- Ag4 In2 Zn1 (C2/m, no. 12): hybrid DFT (HSE06) (remark: doubtful: it includes the strain energy of another functional's geometry) ΔEf -0.01 eV per atom
- BeGeN2 (Pna21), (100) surface, 10.3 Å film: DFT (r2SCAN) γ_surf 2.19 J/m2
- Ni3 Pt2 Sn4 (P3m1, no. 156): MS-B86bl DOS within ~0.4 eV of EF 0.434 states/eV per atom
- Ca1 In2 O6 Ti1 (R3, no. 146), neutral point defect In_Ca, vs. pure elements, 40 atoms/cell: DFT (r2SCAN) E_f 4.49 eV